Computed values

Within PBEsol, Ta2NbSi2C5 (P3m1, no. 156) is found to have a density of states within about 0.2 eV of the Fermi level of 0.420 states/eV per atom.

NbWAu2 (Pmmm, no. 47) was studied in OFR2, where its density of states within about 0.2 eV of the Fermi level equals 0.835 states/eV per atom and its mean Fermi velocity equals 4.549 10⁵ m/s.

Within WC, Ti3AlC (Pm-3m, no. 221) ((001) in-plane biaxial strain of +2.4%) is found to have a density of states within about 0.2 eV of the Fermi level of 0.679 states/eV per atom and a mean in-plane stress, positive in tension of 7.889 GPa.

V4NiGa (Cmmm, no. 65) was studied in r2SCAN, where its density of states within about 0.2 eV of the Fermi level equals 1.458 states/eV per atom, its Drude plasma energy (mean over directions) equals 3.292 eV and its resistivity times mean free path, ρλ (mean over directions) equals 9.257 10⁻¹⁶ Ω m².